First-principles data

## Br5CsPbTl2 in Immm, no. 71
r2SCAN+rVV10 results
theoretical band gap: 2.73 eV

## Br8LiMn2Rb3 in P-3m1, no. 164
HSE06 results
theoretical band gap: 4.74 eV

## C14H4O6 in P21/c, no. 14
HSE06 results
theoretical band gap: 2.48 eV

## NbTeSeI2 in C2/m
HSE06 results
theoretical band gap: 1.24 eV

## O2Pb in C2/m, no. 12
HSE06 results
theoretical band gap: 0.75 eV
observed: O2Pb (β, P42/mnm): optical gap = 1.7 eV

## Cl12La7Zn in R-3, no. 148
HSE06 results
remark: HSE06 closes the semilocal gap, though in our runs on magnetic salts it nearly always widened so narrow a gap, so its electrons may have settled in another state
theoretical band gap: 0.00 eV

## VPd5Cu4 in Pmma
r2SCAN results
theoretical band gap: 0.00 eV

## B12H12Tl2 in Fm-3, no. 202
HSE06 results
theoretical band gap: 5.32 eV

## BaLaAuTe3 in Cmcm
HSE06 results
theoretical band gap: 1.38 eV

## AgF6Mg in P-31c, no. 163
r2SCAN results
theoretical band gap: 0.63 eV

## K2O8PdS2 in P-1, no. 2
r2SCAN results
theoretical band gap: 2.08 eV

## AtFYb in P4/nmm, no. 129
r2SCAN+rVV10 results
theoretical band gap: 0.49 eV